DFT results

1. Cd2BeTe3 (space group Cc): derived from a search for surface states (r2SCAN+rVV10) (remark: may differ on a face or cut of like energy) semilocal E_g(surface)/E_g(bulk) 100 %
2. BaPbS2 (space group R-3m, no. 166): derived from a search for surface states (r2SCAN+rVV10) (remark: may differ on a face or cut of like energy) semilocal E_g(surface)/E_g(bulk) 100 %
3. Cd4Te3Se (space group Pmm2, no. 25): derived from a search for surface states (r2SCAN+rVV10) (remark: may differ on a face or cut of like energy) semilocal E_g(surface)/E_g(bulk) 100 %
4. SrNb6O16 (space group Amm2, no. 38): derived from a search for surface states (r2SCAN) (remark: a learned potential puts a cut that couldn't be used 0.30 J/m² lower; the crystal distorts in a learned potential) semilocal E_g(surface)/E_g(bulk) 71 %
5. Ca3Al2As2P2 (space group C2/c, no. 15): derived from a search for surface states (r2SCAN) semilocal E_g(surface)/E_g(bulk) 100 %
6. luzonite-type InGa3N4: derived from a search for surface states (r2SCAN) semilocal E_g(surface)/E_g(bulk) 91 %
7. Ho2OCl3 (space group C2/m, no. 12): derived from a search for surface states (r2SCAN+rVV10) (remark: 4f levels left out) semilocal E_g(surface)/E_g(bulk) 99 %
8. Mg2Be6Te3Se5 (space group P1): derived from a search for surface states (r2SCAN+rVV10) (remark: may differ on a face or cut of like energy) semilocal E_g(surface)/E_g(bulk) 93 %
9. Ag2BeSiSe2S2 (space group Pc, no. 7): derived from a search for surface states (r2SCAN+rVV10) semilocal E_g(surface)/E_g(bulk) 97 %
10. Th2N2Te (space group I4/mmm, no. 139): derived from a search for surface states (r2SCAN) semilocal E_g(surface)/E_g(bulk) 85 %
11. TmAgSe2 (space group P-421m, no. 113): derived from a search for surface states (r2SCAN) (remark: may differ on a face or cut of like energy; 4f levels left out) semilocal E_g(surface)/E_g(bulk) 100 %
12. MgCdZn2S4 (space group Pmm2): derived from a search for surface states (r2SCAN) (remark: may differ on a face or cut of like energy) semilocal E_g(surface)/E_g(bulk) 90 %
13. InAlO3 (space group P63/mmc, no. 194): derived from a search for surface states (r2SCAN) semilocal E_g(surface)/E_g(bulk) 61 %
14. BaAl4O7 (space group Pmn21): derived from a search for surface states (r2SCAN) (remark: a learned potential puts a cut that couldn't be used 0.18 J/m² lower) semilocal E_g(surface)/E_g(bulk) 53 %
15. CdSiAs2 (space group Pna21): derived from a search for surface states (r2SCAN) (remark: may differ on a face or cut of like energy) semilocal E_g(surface)/E_g(bulk) 93 %
16. Dy4Sn3O12 (space group P-1, no. 2): derived from a search for surface states (r2SCAN) (remark: 4f levels left out) semilocal E_g(surface)/E_g(bulk) 86 %
17. Al3AsS3 (space group Pmn21, no. 31): derived from a search for surface states (r2SCAN+rVV10) semilocal E_g(surface)/E_g(bulk) 99 %
18. clinopyroxene MgGeO3 (space group C2/c): derived from a search for surface states (r2SCAN) (remark: may differ on a face or cut of like energy) semilocal E_g(surface)/E_g(bulk) 97 %
19. ZnSiN2 (space group Pmc21): derived from a search for surface states (r2SCAN) semilocal E_g(surface)/E_g(bulk) 78 %
20. Zn2P2O7 (space group C2/c): derived from a search for surface states (r2SCAN) semilocal E_g(surface)/E_g(bulk) 100 %
21. Mg2ZnBeTe4 (space group Pc): derived from a search for surface states (r2SCAN+rVV10) (remark: may differ on a face or cut of like energy) semilocal E_g(surface)/E_g(bulk) 92 %
22. PbI2 (space group I41/amd, no. 141): derived from a search for surface states (r2SCAN+rVV10) (remark: may differ on a face or cut of like energy) semilocal E_g(surface)/E_g(bulk) 99 %
23. Cu2Al2Te3Se (space group C2, no. 5): derived from a search for surface states (r2SCAN) (remark: may differ on a face or cut of like energy) semilocal E_g(surface)/E_g(bulk) 100 %
24. BeSi4O9 (space group C2): derived from a search for surface states (r2SCAN) (remark: may differ on a face or cut of like energy) semilocal E_g(surface)/E_g(bulk) 89 %